Crystal & Space group & System & Method & Remark & Result \\
\hline
gas-phase dissociation SnH3(OMe)⁻ → SnH2(OMe)⁻ + H & - & - & ωB97M-V//ωB97X-D3(BJ) & not checked against measurements; the ion is at best metastable & dissociation energy at 0 K 0.93 eV \\
reaction cyclo[C(CCH2)CCHCHCH]* → cyclo[CCCHCHCH]* + CH2C* on Ru/Si-terminated CsCl-type RuSi(110) & - & - & harmonic transition-state theory on RPBE//rev-vdW-DF2 & - & log10 of the forward rate constant in s⁻¹ (200 °C) -2.7; log10 of the forward rate constant in s⁻¹ (300 °C) 0.1; log10 of the forward rate constant in s⁻¹ (400 °C) 2.1; log10 of the backward rate constant in s⁻¹ (300 °C, per site at unit coverages) 6.0 \\
orthorhombic OsSiZr & Pnma & r2SCAN cell and atomic positions, with c > a > b & PBEsol + Boltzmann transport with a constant relaxation time & the same calculation in r2SCAN missed its lab check on Hall coefficients for a constant mean free path; it has a gap, or nearly one, in some functional, so may be no metal; a component's sign depends on the scattering that is assumed & ordinary weak-field Hall coefficient at 295 K (negative if electron-like) (field along a) 43.0 ×10⁻¹⁰ m³/C; ordinary weak-field Hall coefficient at 295 K (negative if electron-like) (field along b) 39.6 ×10⁻¹⁰ m³/C; ordinary weak-field Hall coefficient at 295 K (negative if electron-like) (field along c) 23.2 ×10⁻¹⁰ m³/C; ordinary weak-field Hall coefficient at 295 K (negative if electron-like) (averaged over directions) 35.2 ×10⁻¹⁰ m³/C \\
OH-terminated amorphous SiO$_{2}$ (4.1 OH nm⁻²) & - & band of the O-C stretch of CH3 bonded to O (mixed with the skeletal bend at Si bonded to C and three O; Si-O stretch of O bonded to C and Si; the higher in wavenumber of 2 such; one mode per cell) at the reacting site after the step O-H* + SiPh(OMe)3 → O-SiPh(OMe)2* + MeOH, slab model with a cell area of 1.5 nm² & PBEsol & not checked against measurements; one small patch, and a learned potential made the glass; the product may have lower forms & infrared intensity (per cell, field normal to the surface) 26 km/mol \\
reaction Al(CH3CH(CH2)CH3)(CH2CHCH2)* → Al(CH3CH(CH2)CH3)* + CH2CHCH2* on Al/Co-terminated CoAl(110) & - & - & r²SCAN+rVV10//rev-vdW-DF2 & this method puts whole depositions too far uphill; the slab's lower magnetic state isn't used & reaction energy (each species adsorbed separately) -0.19 eV \\
S–Mn pair (neutral atoms, isolated) & - & stationary Mn atom bombarded by S at the stated lab energy, classical treatment, repulsive wall only, lowest state found & scalar-relativistic r²SCAN & not checked against measurements & nuclear stopping cross section (at 158 eV) 221 eV Å²; nuclear stopping cross section (at 475 eV) 400 eV Å²; nuclear stopping cross section (at 1584 eV) 662 eV Å²; nuclear stopping cross section (at 4751 eV) 912 eV Å² \\
hexagonal Co & P6$_{3}$/mmc & compressed along the [10$\bar{1}$0] axis, cell otherwise free to relax & PBEsol & - & transverse strain (perpendicular to the load and to [-12-10], at 9% compressive strain) -0.1 %; transverse strain (perpendicular to the load and to [-12-10], at 9.2% compressive strain) -0.3 %; transverse strain (perpendicular to the load and to [-12-10], at 9.5% compressive strain) -0.5 %; transverse strain (perpendicular to the load and to [-12-10], at 10% compressive strain) -2.0 % \\
gaseous SnCl2I2 & - & name: dichlorodiiodotin & ωB97M-V without VV10//ωB97X-D3(BJ) & not checked against measurements & mean static electronic polarizability 20.4 Å³ \\
diamond (C) & - & fluorine substitutional, charge 0, spin 3/2, about C3v symmetry, nucleus: C with 4 C at 1.54 to 1.55 Å, 2.52 Å from the atom with the most spin, mean of 3 alike & r²SCAN on HSE06 geometries & a state with opposed spins is lower; not HSE06's ground state & net spin on the atom (in its Voronoi cell) 0.022 electrons \\
NiSi & Pnma & P trapped at a vacancy of Ni & r²SCAN & not checked against measurements & log10 of the vacancies per host atom needed to trap half of the P (100 °C) -27.2; log10 of the vacancies per host atom needed to trap half of the P (400 °C) -15.4; log10 of the vacancies per host atom needed to trap half of the P (800 °C) -9.9 \\
gas-phase abstraction Ir(EtCp)(cod) + H → Ir(cyclo[C(CHCH3)CHCHCHCH])(cod) + H2 & - & cod: 1,5-cyclooctadiene & transition-state theory with Eckart tunneling on ωB97M-V//ωB97X-D3(BJ) & not checked against measurements & log10 of the reaction probability per collision (100 °C, high-pressure limit) -4.7; log10 of the reaction probability per collision (200 °C, high-pressure limit) -4.2; log10 of the reaction probability per collision (300 °C, high-pressure limit) -3.9; log10 of the reaction probability per collision (400 °C, high-pressure limit) -3.6 \\
monoclinic O$_{2}$Zr & - & strontium substituting for zirconium adjacent to interstitial hydrogen, charge -1, C1 symmetry, local vibrational mode: the 2nd highest of 2, a bend or wag of H across its bond to O & r²SCAN & the structure may be metastable in r2SCAN & harmonic wavenumber 1104 cm-1; harmonic wavenumber (¹⁸O in place of ¹⁶O at an O 0.98 Å from the defect's H) 1102 cm-1 \\
bare TiN(100) & - & surface Ti atom (bonded to 5 N, and to Cl of the adsorbate; level with the adsorbate-free surface's top heavy atom; one of 4 alike) beside intact adsorbed MoCl5, coverage 0.86 per nm² & RPBE ΔSCF on r²SCAN+rVV10 geometries & its lab check passed, but had no case like this; may be in another magnetic state; its calibration, in a metal, may not carry over; may include a change of magnetic state & core-level Ti 2p3/2 binding energy (from the Fermi level, calibrated to one measured line) 454.71 eV \\
slab of hexagonal wurtzite Al$_{0.67}$Sc$_{0.33}$N(0001) in contact on both sides with the B-terminated surface of short-circuited TiB$_{2}$(0001) electrodes & - & 8 cation monolayers, alloy ordered with zigzag chains of the minor cation, misfit taken up by straining the AlB$_{2}$-type TiB$_{2}$, atomically abrupt interfaces, no domain walls & r²SCAN+rVV10 & the same calculation in HSE06 missed its lab check; the electrode is strained by up to 6.8%; an electrode reconstructed & electron barrier (interface that the polarization points away from) 1.27 eV; electron barrier (interface that the polarization points toward) 2.71 eV; hole barrier (interface that the polarization points away from) 2.24 eV; hole barrier (interface that the polarization points toward) 0.79 eV \\
gas-phase reaction Si(CH3)3(OC(CF3)(CHC(CF3)(O))) → Si(CH2)(CH3)(OC(CF3)(CHC(CF3)(O))) + CH4 & - & - & ωB97M(2)//PBE0-D3(BJ) & not checked against measurements & reaction enthalpy at 298 K 141.9 kJ/mol \\
amorphous oxide with a metal composition of In:Ga:Zn = 1:1:2 & - & O atom (bonded to 1 Ga and 2 Zn; 3.43 Å from the defect) at an O vacancy (charge 0; the missing O was bonded to 2 In and 2 Zn; nearest metals Zn at 1.7 Å, In at 1.8 Å, In at 2.5 Å, Zn at 2.6 Å and Zn at 3.5 Å) & r²SCAN & such values missed their lab check; a learned potential made the glass & quadrupole coupling C_Q of ¹⁷O 4.92 MHz; field-gradient asymmetry η 0.55 \\